Relaxed structures from a DFT study of an O vacancy in a stack of monoclinic HfO2(010) between TiN(001) electrodes with 7.5 more O per nm²

They can include metastable forms and reference structures, such as a clean host or a free molecule. Learned potentials proposed many of the starting structures, and made any amorphous part.

A periodic cell (Hf56N60O127Ti60), relaxed in r2SCAN:
303
Lattice="10.59 0 0 3.6134 10.0883 0 0.1705 -0.6816 30.7804" pbc="T T T"
Ti 1.561 4.24 0.09
Ti 3.896 5.965 0.107
Ti 12.742 8.483 0.066
Ti 3.272 1.695 0.176
N 10.082 4.79 0.209
N 5.952 5.452 0.245
N 8.302 7.224 0.153
N 9.541 0.388 0.348
N 5.293 1.401 0.347
N 1.21 2.151 0.32
N 7.606 3.073 0.318
N 3.586 3.837 0.301
N 12.423 6.372 0.262
N 4.244 7.978 0.347
N 10.694 8.883 0.254
N 6.576 9.697 0.347
Ti 8.312 7.216 2.101
Ti 7.688 3.004 2.247
Ti 10.012 4.714 2.164
Ti 9.438 0.49 2.318
N 7.381 0.906 2.257
Ti 5.339 1.325 2.336
N 3.256 1.735 2.342
Ti 1.163 2.165 2.329
N 12.091 4.271 2.266
N 8.01 5.134 2.295
Ti 5.98 5.529 2.284
N 3.894 5.942 2.299
Ti 12.396 6.373 2.32
N 12.732 8.464 2.325
Ti 10.644 8.898 2.269
Ti 6.591 9.672 2.34
N 0.914 0.043 2.354
N 9.729 2.604 2.382
N 5.633 3.431 2.372
Ti 3.605 3.843 2.365
N 10.343 6.794 2.368
N 6.287 7.603 2.376
Ti 4.238 8.037 2.369
N 8.628 9.291 2.358
Ti 12.068 4.287 4.418
N 10.044 4.697 4.446
Ti 12.708 8.459 4.448
Ti 0.891 0.061 4.484
N 9.428 0.487 4.461
Ti 7.374 0.907 4.468
N 5.321 1.322 4.477
Ti 3.269 1.744 4.451
N 1.197 2.171 4.457
Ti 9.72 2.623 4.457
N 7.687 3.019 4.479
Ti 5.655 3.434 4.487
N 3.569 3.848 4.465
Ti 8.022 5.105 4.48
N 5.963 5.519 4.466
Ti 3.888 5.949 4.467
N 12.401 6.377 4.47
Ti 10.34 6.79 4.456
N 8.32 7.199 4.489
Ti 6.298 7.61 4.516
N 4.206 8.048 4.472
N 10.675 8.877 4.457
Ti 8.644 9.276 4.479
N 6.577 9.724 4.479
N 0.903 0.072 6.59
Ti 9.411 0.483 6.596
Ti 5.308 1.321 6.629
N 3.244 1.766 6.577
Ti 1.183 2.224 6.599
N 9.735 2.606 6.577
N 5.63 3.433 6.614
Ti 3.536 3.859 6.57
N 12.077 4.293 6.557
N 8.021 5.102 6.567
Ti 5.969 5.522 6.62
N 3.881 5.953 6.635
N 10.354 6.762 6.643
Ti 4.17 8.05 6.57
N 12.732 8.464 6.557
N 8.634 9.293 6.552
Ti 6.61 9.73 6.61
N 7.367 0.904 6.681
Ti 7.717 2.999 6.671
Ti 12.387 6.368 6.652
N 6.275 7.625 6.67
Ti 10.675 8.894 6.692
Ti 10.053 4.678 6.836
Ti 8.351 7.183 6.779
N 9.451 0.402 8.587
N 5.191 1.431 8.596
N 1.197 2.202 8.586
N 3.526 3.918 8.594
N 4.19 8.057 8.638
N 10.764 8.823 8.612
N 6.564 9.744 8.618
N 7.67 3.014 8.688
N 5.942 5.524 8.676
N 12.417 6.442 8.685
N 8.282 7.093 8.725
Ti 0.88 0.101 8.754
N 10.066 4.672 8.782
Ti 3.884 5.938 8.836
Ti 5.615 3.416 8.887
Ti 6.216 7.66 8.863
Ti 7.447 0.845 9.017
Ti 3.167 1.904 9.152
Ti 12.782 8.415 9.231
Ti 10.349 6.889 9.282
Ti 12.127 4.103 9.441
Ti 9.651 2.595 9.488
Ti 7.968 5.092 9.544
Ti 8.341 9.789 9.621
O 1.044 0.401 10.516
O 6.403 0.366 10.495
O 8.622 1.281 10.622
O 2.711 3.04 10.67
O 5.538 3.293 10.68
O 3.744 0.816 10.763
O 10.866 3.079 10.812
O 3.883 5.887 10.822
O 11.292 7.821 10.812
O 6.041 7.926 10.82
O 9.294 6.185 10.876
O 8.581 3.73 10.998
O 11.935 5.295 10.976
O 13.621 8.422 11.003
O 6.879 5.516 11.063
O 8.527 8.608 11.116
Hf 10.246 4.707 11.945
Hf 5.135 4.785 11.938
Hf 4.794 9.116 11.881
Hf 10.24 9.169 12.024
Hf 12.842 6.791 12.054
Hf 7.571 7.059 12.155
Hf 3.002 1.931 12.326
Hf 8.299 2.115 12.387
O 1.492 0.763 13.046
O 6.793 0.867 13.046
O 4.431 3.272 13.263
O 11.363 5.864 13.297
O 6.083 5.956 13.31
O 9.737 3.296 13.436
O 3.465 5.714 13.437
O 3.674 8.261 13.45
O 6.339 8.419 13.408
O 11.645 8.354 13.399
O 1.838 3.223 13.5
O 8.733 5.74 13.49
O 9.017 8.287 13.504
O 9.395 0.82 13.604
O 7.086 3.323 13.577
O 4.129 0.813 13.68
Hf 11.029 1.92 14.383
Hf 5.701 1.965 14.42
Hf 4.928 7.032 14.502
Hf 10.244 6.965 14.507
Hf 3.052 4.211 14.816
Hf 12.89 9.248 14.828
Hf 8.374 4.231 14.926
Hf 7.596 9.262 14.862
O 0.376 0.235 15.577
O 5.688 0.256 15.592
O 4.71 5.333 15.668
O 10.009 5.326 15.719
O 4.271 2.853 15.919
O 1.629 2.824 15.988
O 9.576 2.831 16.011
O 3.494 7.887 16.041
O 6.147 7.898 15.979
O 11.461 7.892 15.957
O 6.919 2.867 16.117
O 8.79 7.886 16.055
O 3.01 0.257 16.329
O 8.339 0.258 16.336
O 7.385 5.347 16.318
O 12.698 5.322 16.255
Hf 11.036 4.218 17.035
Hf 5.677 4.29 17.011
Hf 4.907 9.29 17.036
Hf 10.226 9.265 17.011
Hf 3.008 1.983 17.415
Hf 8.334 1.931 17.498
Hf 7.517 7.043 17.476
Hf 12.821 6.998 17.47
O 6.626 0.869 18.146
O 1.33 0.908 18.177
O 11.141 5.934 18.214
O 5.855 5.909 18.263
O 4.464 3.323 18.472
O 9.78 3.352 18.52
O 1.836 3.358 18.618
O 3.669 8.392 18.56
O 6.305 8.392 18.611
O 8.972 8.427 18.558
O 11.628 8.399 18.598
O 3.949 0.855 18.902
O 9.312 0.883 18.95
O 3.196 5.915 18.914
O 8.528 5.983 18.902
O 7.14 3.182 19.048
Hf 5.577 1.847 19.551
Hf 11.004 1.956 19.644
Hf 4.878 7.019 19.645
Hf 10.237 7.066 19.626
Hf 8.547 4.338 20.014
Hf 3.136 4.23 20.071
Hf 7.575 9.222 20.083
Hf 12.901 9.275 20.086
O 0.393 0.262 20.808
O 5.675 0.258 20.797
O 4.78 5.351 20.842
O 10.183 5.353 20.814
O 1.715 2.83 21.127
O 6.183 7.845 21.128
O 11.478 7.913 21.125
O 4.496 2.843 21.177
O 9.543 2.85 21.18
O 3.531 7.907 21.233
O 8.819 7.867 21.187
O 3.041 0.241 21.518
O 8.302 0.31 21.497
O 7.42 5.085 21.51
O 2.201 5.289 21.522
Hf 11.095 4.221 22.249
Hf 4.969 9.266 22.274
Hf 10.262 9.267 22.267
Hf 5.68 4.386 22.358
Hf 3.103 1.939 22.676
Hf 7.591 7.031 22.685
Hf 12.881 6.999 22.702
Hf 8.48 1.869 22.787
O 1.41 0.881 23.403
O 6.717 0.872 23.422
O 11.228 5.878 23.453
O 5.908 5.957 23.506
O 7.153 3.312 23.6
O 4.508 3.345 23.714
O 9.853 3.312 23.692
O 6.396 8.402 23.727
O 9.011 8.369 23.713
O 11.667 8.392 23.746
O 1.884 3.325 23.758
O 3.728 8.4 23.8
O 3.317 5.914 24.043
O 8.599 5.884 23.97
O 9.375 0.836 24.145
O 4.049 0.884 24.098
Hf 10.238 6.986 24.838
Hf 5.707 1.965 24.877
Hf 11.054 1.968 24.892
Hf 4.925 7.074 24.939
Hf 3.085 4.235 25.225
Hf 8.358 4.25 25.187
Hf 7.563 9.312 25.335
Hf 12.893 9.236 25.373
O 5.583 0.318 26.109
O 10.859 0.337 26.087
O 6.987 2.855 26.229
O 9.589 2.938 26.211
O 9.835 5.47 26.224
O 11.519 7.861 26.241
O 6.172 8.028 26.241
O 1.68 2.823 26.336
O 4.346 2.994 26.281
O 4.533 5.542 26.285
O 8.853 7.931 26.284
O 7.22 5.337 26.409
O 12.493 5.28 26.416
O 3.587 7.973 26.485
O 2.909 0.413 26.642
O 8.165 0.267 26.666
Hf 10.278 9.106 27.355
Hf 5.036 9.344 27.437
Hf 11.007 4.162 27.583
Hf 8.347 2.062 27.685
Hf 5.719 4.444 27.671
Hf 3.198 2.138 27.843
Hf 2.826 6.463 27.797
Hf 8.309 6.519 27.774
O 10.046 2.611 28.607
O 4.949 2.802 28.733
O 11.674 5.717 28.66
O 6.619 5.935 28.736
O 9.963 7.492 28.732
O 9.266 5.043 28.841
O 1.933 3.307 28.906
O 7.285 3.406 28.861
O 4.079 5.335 28.89
O 7.678 8.151 28.9
O 0.57 0.303 28.98
O 6.307 -0.149 29.104
O 12.992 7.942 29.053
O 5.232 8.171 29.059
O 3.248 0.724 29.178
O 8.524 0.774 29.212
Ti 10.182 1.446 30.131
Ti 10.573 6.126 30.181
Ti 8.891 8.622 30.24
Ti 6.41 7.13 30.281
Ti 8.195 4.329 30.422
Ti 5.747 2.797 30.514
Ti 4.756 9.317 30.579
Ti 7.485 0.287 30.697

A periodic cell (Hf56N60O127Ti60, net moment 1 μB), relaxed in r2SCAN:
303
Lattice="10.59 0 0 3.6134 10.0883 0 0.1705 -0.6816 30.7804" pbc="T T T"
Ti 1.576 4.242 0.06
Ti 3.901 5.965 0.079
Ti 12.758 8.482 0.052
Ti 3.293 1.711 0.172
N 10.095 4.817 0.214
N 5.96 5.469 0.244
N 8.303 7.228 0.156
N 9.575 0.377 0.341
N 1.225 2.157 0.32
N 7.594 3.084 0.327
N 3.597 3.845 0.299
N 12.436 6.373 0.263
N 4.263 7.977 0.344
N 10.709 8.885 0.255
N 6.588 9.697 0.349
N 5.309 1.416 0.353
Ti 10.026 4.716 2.15
Ti 8.324 7.22 2.104
Ti 7.699 3.009 2.24
Ti 9.454 0.492 2.305
N 7.396 0.908 2.257
Ti 5.351 1.329 2.338
N 3.269 1.74 2.348
Ti 1.178 2.169 2.32
N 12.101 4.274 2.27
N 8.022 5.137 2.297
Ti 5.988 5.532 2.286
N 3.906 5.944 2.304
Ti 12.411 6.375 2.318
N 12.747 8.465 2.324
Ti 10.661 8.9 2.264
Ti 6.603 9.676 2.333
N 0.93 0.044 2.362
N 9.742 2.607 2.388
N 5.643 3.437 2.384
Ti 3.617 3.851 2.367
N 10.355 6.797 2.375
N 6.3 7.606 2.383
Ti 4.25 8.037 2.369
N 8.642 9.294 2.363
Ti 12.08 4.288 4.426
Ti 0.905 0.065 4.485
N 9.442 0.488 4.46
Ti 7.389 0.907 4.471
N 5.335 1.324 4.482
Ti 3.283 1.746 4.456
N 1.21 2.173 4.458
Ti 9.733 2.623 4.459
N 7.701 3.021 4.484
Ti 5.669 3.436 4.49
N 3.581 3.85 4.467
N 10.058 4.698 4.45
Ti 8.037 5.107 4.484
N 5.976 5.522 4.471
Ti 3.901 5.95 4.47
N 12.415 6.377 4.471
Ti 10.354 6.792 4.458
N 8.334 7.201 4.491
Ti 6.312 7.612 4.514
N 4.22 8.049 4.475
Ti 12.723 8.462 4.451
N 10.69 8.879 4.458
Ti 8.658 9.278 4.483
N 6.591 9.726 4.484
N 0.919 0.071 6.592
Ti 9.427 0.482 6.603
Ti 5.322 1.321 6.641
N 3.257 1.767 6.578
Ti 1.199 2.224 6.61
N 9.749 2.606 6.579
N 5.644 3.435 6.618
Ti 3.552 3.863 6.574
N 12.092 4.293 6.558
N 8.036 5.102 6.566
Ti 5.981 5.525 6.626
N 3.896 5.955 6.637
N 10.369 6.762 6.645
Ti 4.184 8.047 6.575
N 12.749 8.462 6.556
N 8.649 9.292 6.553
Ti 6.623 9.73 6.622
N 7.381 0.904 6.686
Ti 7.73 3.001 6.681
Ti 12.405 6.367 6.656
N 6.291 7.625 6.672
Ti 10.693 8.891 6.702
Ti 10.068 4.68 6.839
Ti 8.365 7.184 6.795
N 9.468 0.394 8.588
N 5.197 1.438 8.603
N 1.214 2.203 8.592
N 3.537 3.922 8.6
N 4.206 8.054 8.643
N 10.799 8.815 8.611
N 6.577 9.742 8.623
N 7.682 3.015 8.688
N 5.955 5.527 8.681
N 12.433 6.429 8.695
N 8.296 7.08 8.728
Ti 0.893 0.097 8.769
N 10.089 4.672 8.785
Ti 5.631 3.418 8.896
Ti 3.903 5.936 8.868
Ti 6.225 7.66 8.89
Ti 7.47 0.842 9.022
Ti 3.168 1.927 9.162
Ti 12.797 8.404 9.249
Ti 10.366 6.884 9.293
Ti 9.672 2.609 9.499
Ti 12.139 4.131 9.459
Ti 7.982 5.096 9.566
Ti 8.336 9.813 9.662
O 1.054 0.393 10.523
O 6.422 0.353 10.491
O 8.635 1.291 10.615
O 2.724 3.044 10.677
O 5.555 3.298 10.682
O 3.747 0.827 10.777
O 10.885 3.087 10.818
O 3.911 5.881 10.829
O 11.308 7.82 10.813
O 6.05 7.931 10.819
O 9.315 6.184 10.874
O 8.603 3.734 10.989
O 11.957 5.3 10.995
O 13.635 8.418 11.011
O 6.895 5.522 11.072
O 8.538 8.605 11.117
Hf 4.805 9.115 11.91
Hf 10.261 4.715 11.965
Hf 5.155 4.777 11.969
Hf 10.254 9.161 12.039
Hf 12.858 6.801 12.096
Hf 7.581 7.064 12.182
Hf 2.997 1.941 12.355
Hf 8.311 2.112 12.391
O 6.804 0.86 13.042
O 1.49 0.764 13.055
O 4.436 3.266 13.272
O 11.369 5.875 13.307
O 6.096 5.963 13.321
O 9.743 3.294 13.431
O 3.476 5.694 13.443
O 6.349 8.422 13.404
O 11.66 8.352 13.399
O 1.842 3.227 13.515
O 7.084 3.335 13.524
O 8.741 5.739 13.477
O 3.679 8.238 13.451
O 9.025 8.283 13.505
O 9.399 0.821 13.611
O 4.128 0.81 13.681
Hf 11.032 1.927 14.407
Hf 5.712 1.964 14.416
Hf 4.928 7.014 14.534
Hf 10.245 6.967 14.533
Hf 12.893 9.252 14.85
Hf 3.068 4.202 14.858
Hf 8.368 4.227 14.917
Hf 7.598 9.266 14.883
O 0.382 0.23 15.581
O 5.692 0.253 15.591
O 4.726 5.31 15.676
O 10.009 5.314 15.707
O 4.29 2.835 15.941
O 1.642 2.823 15.998
O 9.588 2.828 15.997
O 6.937 2.851 16.034
O 3.494 7.881 16.043
O 6.151 7.901 15.975
O 11.458 7.899 15.961
O 8.792 7.883 16.057
O 3.023 0.254 16.348
O 8.332 0.255 16.332
O 7.397 5.34 16.312
O 12.696 5.326 16.26
Hf 5.718 4.249 17.042
Hf 11.033 4.213 17.046
Hf 10.223 9.276 17.035
Hf 4.914 9.285 17.054
Hf 8.337 1.948 17.482
Hf 3.028 1.975 17.451
Hf 7.516 7.032 17.491
Hf 12.813 6.999 17.484
O 1.333 0.906 18.182
O 6.626 0.889 18.168
O 5.83 5.93 18.229
O 11.123 5.934 18.204
O 4.461 3.338 18.492
O 9.77 3.346 18.518
O 1.827 3.355 18.616
O 3.66 8.393 18.557
O 6.304 8.401 18.606
O 8.96 8.416 18.557
O 11.611 8.394 18.599
O 7.113 3.297 18.767
O 3.972 0.894 18.945
O 9.284 0.888 18.95
O 3.172 5.926 18.928
O 8.491 5.962 18.92
Hf 5.638 1.919 19.6
Hf 10.985 1.955 19.642
Hf 4.872 7.011 19.645
Hf 10.201 7.036 19.633
Hf 8.455 4.285 20.037
Hf 3.106 4.227 20.075
Hf 7.575 9.251 20.082
Hf 12.878 9.268 20.085
O 0.378 0.249 20.788
O 5.672 0.259 20.787
O 4.798 5.312 20.804
O 10.143 5.315 20.787
O 1.666 2.829 21.128
O 6.159 7.858 21.116
O 11.453 7.888 21.123
O 4.377 2.837 21.174
O 9.528 2.838 21.166
O 3.51 7.892 21.224
O 8.802 7.876 21.192
O 3.025 0.236 21.534
O 8.299 0.27 21.52
O 7.442 5.201 21.518
O 12.767 5.287 21.526
Hf 11.057 4.22 22.232
Hf 5.717 4.272 22.269
Hf 4.942 9.259 22.257
Hf 10.231 9.263 22.255
Hf 3.066 1.94 22.67
Hf 8.403 1.899 22.737
Hf 7.55 7.007 22.669
Hf 12.848 6.999 22.688
O 1.361 0.877 23.39
O 6.659 0.877 23.408
O 11.191 5.879 23.442
O 5.882 5.904 23.468
O 4.49 3.342 23.694
O 7.132 3.316 23.688
O 9.809 3.323 23.677
O 6.351 8.387 23.72
O 8.98 8.38 23.723
O 11.633 8.386 23.747
O 1.845 3.321 23.758
O 3.694 8.395 23.784
O 8.575 5.898 23.996
O 4.002 0.896 24.123
O 9.305 0.861 24.14
O 3.271 5.919 24.055
Hf 10.212 6.993 24.823
Hf 5.681 1.965 24.868
Hf 11.005 1.961 24.859
Hf 4.912 7.036 24.874
Hf 3.061 4.222 25.195
Hf 8.333 4.25 25.178
Hf 12.865 9.242 25.341
Hf 7.542 9.294 25.312
O 5.56 0.312 26.107
O 10.834 0.328 26.064
O 9.553 2.938 26.215
O 9.825 5.476 26.242
O 11.496 7.869 26.239
O 6.146 8.003 26.213
O 1.642 2.803 26.332
O 6.929 2.867 26.285
O 4.311 2.99 26.275
O 4.512 5.535 26.282
O 8.831 7.928 26.29
O 7.206 5.341 26.407
O 12.475 5.26 26.41
O 3.558 7.959 26.46
O 8.147 0.272 26.677
O 2.886 0.38 26.658
Hf 10.257 9.108 27.34
Hf 5 9.295 27.382
Hf 10.99 4.158 27.552
Hf 5.709 4.424 27.628
Hf 8.321 2.062 27.681
Hf 3.178 2.115 27.817
Hf 2.82 6.45 27.763
Hf 8.304 6.505 27.758
O 10.033 2.613 28.605
O 4.936 2.804 28.715
O 11.67 5.703 28.655
O 6.609 5.921 28.724
O 9.958 7.487 28.737
O 9.253 5.037 28.847
O 1.928 3.294 28.907
O 7.265 3.399 28.893
O 4.066 5.338 28.892
O 7.678 8.134 28.902
O 0.607 0.301 28.955
O 13.007 7.927 29.046
O 5.246 8.173 29.049
O 6.312 -0.157 29.109
O 3.295 0.736 29.193
O 8.527 0.779 29.225
Ti 10.222 1.409 30.071
Ti 10.579 6.124 30.163
Ti 8.89 8.61 30.228
Ti 6.423 7.094 30.265
Ti 8.198 4.334 30.426
Ti 5.764 2.813 30.479
Ti 4.797 9.293 30.566
Ti 7.481 0.289 30.699

A periodic cell (Hf56N60O127Ti60, net moment 1 μB), relaxed in HSE06:
303
Lattice="10.59 0 0 3.6134 10.0883 0 0.1705 -0.6816 30.7804" pbc="T T T"
Ti 1.623 4.253 0.091
Ti 3.915 5.946 0.117
Ti 12.733 8.461 0.086
Ti 3.283 1.728 0.207
N 10.093 4.867 0.247
N 8.299 7.258 0.181
N 1.22 2.144 0.345
N 3.584 3.844 0.324
N 5.977 5.499 0.254
N 12.431 6.382 0.289
N 10.716 8.86 0.286
N 9.604 0.353 0.366
N 5.298 1.406 0.378
N 7.546 3.108 0.362
N 4.274 7.979 0.376
N 6.562 9.689 0.38
Ti 9.996 4.733 2.121
Ti 8.329 7.237 2.112
N 7.394 0.912 2.24
Ti 9.458 0.493 2.283
Ti 5.345 1.303 2.342
Ti 1.164 2.191 2.347
Ti 7.672 2.986 2.292
N 12.092 4.279 2.273
N 8.022 5.153 2.315
Ti 5.988 5.578 2.337
N 3.906 5.94 2.305
N 12.749 8.463 2.344
Ti 10.672 8.927 2.296
N 0.926 0.044 2.386
N 3.265 1.748 2.363
N 9.744 2.607 2.399
N 5.63 3.441 2.394
Ti 3.655 3.857 2.414
Ti 12.418 6.35 2.353
N 10.35 6.788 2.41
N 6.303 7.607 2.392
Ti 4.229 8.028 2.4
N 8.635 9.301 2.389
Ti 6.598 9.654 2.366
Ti 12.056 4.27 4.42
Ti 0.891 0.086 4.482
N 9.438 0.485 4.458
Ti 7.387 0.907 4.471
N 5.336 1.328 4.484
Ti 3.293 1.725 4.459
N 1.208 2.166 4.458
Ti 9.717 2.634 4.451
N 7.701 3.034 4.481
Ti 5.677 3.431 4.488
N 3.573 3.847 4.466
N 10.058 4.694 4.452
Ti 8.038 5.106 4.483
N 5.979 5.517 4.47
Ti 3.899 5.951 4.47
N 12.409 6.384 4.473
Ti 10.349 6.794 4.459
N 8.329 7.207 4.49
Ti 6.333 7.632 4.521
N 4.225 8.054 4.477
Ti 12.71 8.468 4.453
N 10.687 8.867 4.461
Ti 8.671 9.268 4.492
N 6.59 9.734 4.485
Ti 3.569 3.873 6.545
N 12.085 4.293 6.549
N 8.037 5.113 6.532
Ti 4.144 8.042 6.529
N 12.757 8.46 6.545
N 8.644 9.295 6.542
N 0.919 0.064 6.579
Ti 9.431 0.508 6.601
N 3.257 1.768 6.555
Ti 1.2 2.246 6.579
N 9.753 2.599 6.553
Ti 7.715 2.975 6.647
N 5.638 3.438 6.599
Ti 5.971 5.55 6.591
N 3.892 5.96 6.637
Ti 12.401 6.324 6.607
N 10.365 6.748 6.629
Ti 6.632 9.711 6.596
N 7.38 0.901 6.702
Ti 5.314 1.322 6.663
N 6.297 7.621 6.669
Ti 10.716 8.916 6.651
Ti 10.059 4.663 6.831
Ti 8.391 7.168 6.823
N 9.474 0.402 8.563
N 5.165 1.463 8.578
N 1.237 2.212 8.561
N 3.523 3.921 8.568
N 4.213 8.057 8.621
N 10.841 8.794 8.575
N 6.579 9.755 8.598
Ti 0.899 0.079 8.736
N 7.671 3.038 8.658
N 5.958 5.519 8.654
N 12.413 6.4 8.684
N 8.295 7.032 8.695
N 10.091 4.644 8.76
Ti 3.886 5.959 8.83
Ti 5.652 3.441 8.862
Ti 6.176 7.65 8.86
Ti 7.499 0.787 8.975
Ti 3.133 1.987 9.12
Ti 12.845 8.39 9.19
Ti 10.435 6.917 9.253
Ti 12.121 4.177 9.427
Ti 9.648 2.634 9.5
Ti 7.985 5.14 9.539
Ti 8.278 9.863 9.678
O 6.418 0.319 10.419
O 1.045 0.381 10.479
O 8.614 1.308 10.578
O 2.69 3.056 10.638
O 5.543 3.324 10.634
O 3.729 0.867 10.753
O 10.864 3.1 10.779
O 3.888 5.885 10.798
O 9.308 6.192 10.827
O 11.295 7.816 10.805
O 6.037 7.935 10.794
O 8.598 3.742 10.964
O 11.94 5.296 10.97
O 6.898 5.531 11.035
O 13.63 8.415 10.974
O 8.515 8.624 11.081
Hf 10.237 4.733 11.937
Hf 5.144 4.796 11.923
Hf 4.791 9.122 11.879
Hf 10.241 9.165 12.003
Hf 12.847 6.81 12.063
Hf 7.568 7.077 12.149
Hf 2.978 1.971 12.337
Hf 8.306 2.12 12.364
O 1.469 0.787 13.014
O 6.781 0.877 12.984
O 4.434 3.283 13.24
O 11.352 5.896 13.269
O 6.08 5.983 13.275
O 9.74 3.301 13.409
O 3.466 5.71 13.428
O 3.665 8.247 13.428
O 6.336 8.433 13.384
O 11.64 8.372 13.387
O 1.842 3.232 13.517
O 7.092 3.326 13.522
O 8.735 5.747 13.457
O 9.008 8.286 13.47
O 9.381 0.837 13.608
O 4.105 0.835 13.67
Hf 11.023 1.932 14.397
Hf 5.706 1.969 14.394
Hf 4.921 7.023 14.509
Hf 10.236 6.977 14.51
Hf 3.073 4.216 14.845
Hf 12.887 9.258 14.834
Hf 8.374 4.232 14.903
Hf 7.592 9.277 14.861
O 0.381 0.232 15.562
O 5.694 0.253 15.559
O 4.732 5.317 15.653
O 10.014 5.319 15.687
O 4.291 2.849 15.927
O 11.455 7.904 15.948
O 1.642 2.833 15.992
O 9.588 2.841 15.991
O 6.937 2.86 16.026
O 3.492 7.892 16.031
O 6.149 7.91 15.957
O 8.787 7.899 16.04
O 3.022 0.255 16.341
O 8.33 0.255 16.33
O 7.399 5.342 16.304
O 12.7 5.328 16.258
Hf 11.035 4.222 17.04
Hf 5.718 4.256 17.029
Hf 4.914 9.289 17.044
Hf 10.221 9.282 17.022
Hf 3.023 1.978 17.441
Hf 8.334 1.949 17.476
Hf 7.514 7.034 17.48
Hf 12.811 7.003 17.477
O 1.332 0.91 18.173
O 6.622 0.894 18.153
O 5.832 5.934 18.218
O 11.125 5.939 18.197
O 4.462 3.333 18.484
O 9.773 3.343 18.516
O 8.96 8.411 18.549
O 1.828 3.351 18.616
O 3.66 8.388 18.552
O 6.304 8.396 18.6
O 11.61 8.392 18.596
O 7.117 3.29 18.769
O 3.97 0.897 18.944
O 3.173 5.93 18.929
O 8.492 5.965 18.92
O 9.284 0.893 18.954
Hf 5.634 1.917 19.595
Hf 10.985 1.952 19.643
Hf 4.872 7.008 19.644
Hf 10.2 7.036 19.633
Hf 8.462 4.287 20.036
Hf 3.107 4.23 20.075
Hf 7.577 9.253 20.08
Hf 12.882 9.271 20.085
O 0.381 0.245 20.786
O 5.675 0.257 20.782
O 4.8 5.308 20.804
O 10.144 5.313 20.788
O 1.667 2.833 21.134
O 6.161 7.862 21.115
O 11.455 7.895 21.123
O 4.378 2.841 21.178
O 9.53 2.845 21.177
O 3.512 7.896 21.231
O 8.802 7.882 21.196
O 3.027 0.233 21.542
O 8.307 0.267 21.534
O 7.442 5.193 21.524
O 12.767 5.283 21.535
Hf 11.06 4.219 22.243
Hf 5.718 4.269 22.277
Hf 4.948 9.257 22.265
Hf 10.237 9.265 22.261
Hf 3.067 1.935 22.679
Hf 7.551 6.999 22.674
Hf 12.847 6.994 22.698
Hf 8.411 1.894 22.754
O 1.362 0.876 23.395
O 6.664 0.88 23.41
O 11.189 5.879 23.448
O 5.88 5.904 23.469
O 4.494 3.334 23.707
O 7.138 3.313 23.7
O 9.818 3.309 23.695
O 6.354 8.379 23.724
O 8.983 8.37 23.73
O 1.85 3.312 23.776
O 3.695 8.382 23.797
O 11.636 8.379 23.756
O 8.57 5.895 24.018
O 4.004 0.896 24.143
O 3.265 5.913 24.076
O 9.304 0.861 24.176
Hf 10.208 6.99 24.837
Hf 11.014 1.95 24.883
Hf 5.689 1.96 24.885
Hf 4.908 7.022 24.885
Hf 3.071 4.214 25.22
Hf 8.345 4.242 25.202
Hf 7.553 9.29 25.322
Hf 12.873 9.236 25.364
O 5.582 0.296 26.108
O 10.861 0.303 26.075
O 9.575 2.938 26.249
O 11.49 7.877 26.242
O 6.148 7.997 26.209
O 6.955 2.844 26.293
O 4.33 2.983 26.301
O 4.524 5.521 26.296
O 9.832 5.471 26.261
O 8.835 7.922 26.312
O 1.66 2.792 26.352
O 7.223 5.318 26.446
O 12.493 5.241 26.455
O 3.561 7.942 26.491
O 8.174 0.254 26.737
O 2.91 0.357 26.7
Hf 10.264 9.101 27.368
Hf 5.023 9.262 27.4
Hf 11.005 4.147 27.585
Hf 8.337 2.06 27.714
Hf 5.721 4.418 27.665
Hf 3.195 2.11 27.849
Hf 2.83 6.434 27.809
Hf 8.33 6.489 27.786
O 10.058 2.595 28.641
O 11.667 5.696 28.692
O 4.942 2.81 28.758
O 6.628 5.927 28.75
O 9.963 7.481 28.762
O 1.942 3.292 28.934
O 7.285 3.409 28.892
O 9.262 5.032 28.894
O 4.089 5.337 28.924
O 7.699 8.124 28.941
O 0.626 0.258 28.978
O 6.334 -0.173 29.147
O 13.017 7.903 29.094
O 5.281 8.16 29.089
O 3.304 0.75 29.239
O 8.53 0.816 29.298
Ti 10.282 1.356 30.051
Ti 10.575 6.08 30.19
Ti 8.914 8.586 30.227
Ti 6.441 7.049 30.298
Ti 5.707 2.826 30.547
Ti 8.122 4.301 30.462
Ti 4.831 9.231 30.609
Ti 7.451 0.35 30.746
